Calculated properties

tetragonal IrRh6Cd (P4/mmm), at the lattice parameters of IrRh6Zn / TM (remark: doubtful: the average over energy may be far from the value at the Fermi level itself, and can even change the other way) / density of electronic states g(E) within roughly 0.2 eV on either side of the Fermi level 0.979 states/eV per atom